First-principles data

c-boron nitride, boron self-interstitial, overall spin moment 0 μB when the defect charge is +3, 1 μB when it is +2 by DD-r2SCAN (remark: one charge is never the lowest (negative U); from an extrapolated curve; such values missed their lab check) => Franck–Condon shift dFC in charge state +2, from the geometry of charge state +3 2.85 eV
elemental silicon-I, nitrogen at a substitutional site adjacent to interstitial carbon, overall spin moment 0 μB when the defect charge is +1, 1 μB when it is 0 by DD-r2SCAN (remark: such values missed their lab check) => Franck–Condon shift dFC in charge state +1, from the geometry of charge state 0 0.24 eV, dimensionless Huang–Rhys coupling constant S for the defect relaxing in charge state +1 from its charge 0 geometry 9.3, 1D effective phonon energy ħΩ, charge +1, +1/0 CCD 26 meV, Franck–Condon shift dFC in charge state 0, from the geometry of charge state +1 0.17 eV, dimensionless Huang–Rhys coupling constant S for the defect relaxing in charge state 0 from its charge +1 geometry 5.7, 1D effective phonon energy ħΩ, charge 0, +1/0 CCD 31 meV
cubic Y2O3 in Ia-3, Mn on Y's site, on the Y site with 6 O neighbours at a mean 2.28 Å, net spin 3 μB at charge +1 and 4 μB at charge 0 by DFT-r2SCAN (remark: such values missed their lab check) => Franck–Condon shift dFC in charge state +1, from the geometry of charge state 0 1.43 eV, dimensionless Huang–Rhys coupling constant S for the defect relaxing in charge state +1 from its charge 0 geometry 32, 1D effective phonon energy ħΩ, charge +1, +1/0 CCD 41 meV, Franck–Condon shift dFC in charge state 0, from the geometry of charge state +1 1.51 eV, dimensionless Huang–Rhys coupling constant S for the defect relaxing in charge state 0 from its charge +1 geometry 43, 1D effective phonon energy ħΩ, charge 0, +1/0 CCD 31 meV
α-beryllium monoxide, oxygen vacancy, overall spin moment 1 μB when the defect charge is +1, 0 μB when it is 0 by DD-r2SCAN (remark: such values missed their lab check) => Franck–Condon shift dFC in charge state +1, from the geometry of charge state 0 1.93 eV, dimensionless Huang–Rhys coupling constant S for the defect relaxing in charge state +1 from its charge 0 geometry 23, 1D effective phonon energy ħΩ, charge +1, +1/0 CCD 76 meV, Franck–Condon shift dFC in charge state 0, from the geometry of charge state +1 1.87 eV, dimensionless Huang–Rhys coupling constant S for the defect relaxing in charge state 0 from its charge +1 geometry 21, 1D effective phonon energy ħΩ, charge 0, +1/0 CCD 82 meV
β-Si3N4 in P63/m, Ti on Si's site next to interstitial H, net spin 1 μB at charge 0 and 0 μB at charge -1, in a metastable form at charge 0 by HISS (remark: a lower electronic state was found; such values missed their lab check) => Franck–Condon shift dFC in charge state 0, from the geometry of charge state -1 2.45 eV, Franck–Condon shift dFC in charge state -1, from the geometry of charge state 0 3.91 eV
wurtzite GaN in P63mc, F on N's site next to Mn on Ga's site, net spin 4 μB at charge 0 and 5 μB at charge -1 by DFT-r2SCAN (remark: one charge is never the lowest (negative U); may be a broken-symmetry spin state; it has rearranged away from the named sites; such values missed their lab check) => Franck–Condon shift dFC in charge state 0, from the geometry of charge state -1 1.08 eV, dimensionless Huang–Rhys coupling constant S for the defect relaxing in charge state 0 from its charge -1 geometry 53, 1D effective phonon energy ħΩ, charge 0, 0/-1 CCD 18 meV, 1D effective phonon energy ħΩ, charge -1, 0/-1 CCD 20 meV, emission FWHM at 0 K for hole capture in charge state -1 0.36 eV
alpha-quartz SiO2 in P3221, vacancy of O next to a vacancy of O, net spin 1 μB at charge +1 and 0 μB at charge 0, in a metastable form at charge +1 by DFT-r2SCAN (remark: one charge is never the lowest (negative U); from an extrapolated curve; such values missed their lab check) => Franck–Condon shift dFC in charge state +1, from the geometry of charge state 0 1.64 eV, dimensionless Huang–Rhys coupling constant S for the defect relaxing in charge state +1 from its charge 0 geometry 37
rutile GeO2 in P42/mnm, Mo on Ge's site, net spin 1 μB at charge +1 and 2 μB at charge 0 by DFT-r2SCAN (remark: such values missed their lab check) => Franck–Condon shift dFC in charge state +1, from the geometry of charge state 0 0.77 eV, dimensionless Huang–Rhys coupling constant S for the defect relaxing in charge state +1 from its charge 0 geometry 9.5, 1D effective phonon energy ħΩ, charge +1, +1/0 CCD 76 meV, Franck–Condon shift dFC in charge state 0, from the geometry of charge state +1 0.78 eV, dimensionless Huang–Rhys coupling constant S for the defect relaxing in charge state 0 from its charge +1 geometry 9.6, 1D effective phonon energy ħΩ, charge 0, +1/0 CCD 76 meV
zinc-blende carborundum, silicon-on-carbon antisite, overall spin moment 1 μB when the defect charge is +1, 0 μB when it is 0 by DFT-r2SCAN (remark: from an extrapolated curve; such values missed their lab check) => Franck–Condon shift dFC in charge state +1, from the geometry of charge state 0 0.18 eV, dimensionless Huang–Rhys coupling constant S for the defect relaxing in charge state +1 from its charge 0 geometry 2.6
sphalerite zinc monoselenide, substitutional phosphorus on the selenium site, overall spin moment 1 μB when the defect charge is 0, 0 μB when it is -1 by DFT-r2SCAN (remark: depends on the cell's size; such values missed their lab check) => Franck–Condon shift dFC in charge state 0, from the geometry of charge state -1 0.09 eV, dimensionless Huang–Rhys coupling constant S for the defect relaxing in charge state 0 from its charge -1 geometry 4.2, 1D effective phonon energy ħΩ, charge 0, 0/-1 CCD 13 meV, Franck–Condon shift dFC in charge state -1, from the geometry of charge state 0 0.11 eV, dimensionless Huang–Rhys coupling constant S for the defect relaxing in charge state -1 from its charge 0 geometry 5.0, 1D effective phonon energy ħΩ, charge -1, 0/-1 CCD 17 meV
α-germanium, bismuth at a substitutional site adjacent to sulfur at a substitutional site, overall spin moment 0 μB when the defect charge is +1, 1 μB when it is 0 by HISS (remark: it has rearranged away from the named sites; one charge is never the lowest (negative U); from an extrapolated curve; such values missed their lab check) => Franck–Condon shift dFC in charge state 0, from the geometry of charge state +1 0.19 eV, dimensionless Huang–Rhys coupling constant S for the defect relaxing in charge state 0 from its charge +1 geometry 17
monoclinic indium gallium zinc oxide in P2/m, no. 10, substitutional nitrogen on the oxygen site adjacent to substitutional tin on the indium site, In and O sites in an ordered cation arrangement, the In site with 6 O neighbours (mean distance 2.19 Å), the O site with 3 In + 1 Zn (mean distance 2.12 Å), net moment of 2 μB in charge state +2 and 1 μB in charge state +1, taking the metastable configuration of charge state +1 by DD-r2SCAN (remark: one charge is never the lowest (negative U); the pair isn't bound at some charges; such values missed their lab check) => Franck–Condon shift dFC in charge state +2, from the geometry of charge state +1 0.94 eV, dimensionless Huang–Rhys coupling constant S for the defect relaxing in charge state +2 from its charge +1 geometry 33, 1D effective phonon energy ħΩ, charge +2, +2/+1 CCD 23 meV, Franck–Condon shift dFC in charge state +1, from the geometry of charge state +2 1.19 eV, dimensionless Huang–Rhys coupling constant S for the defect relaxing in charge state +1 from its charge +2 geometry 35, 1D effective phonon energy ħΩ, charge +1, +2/+1 CCD 30 meV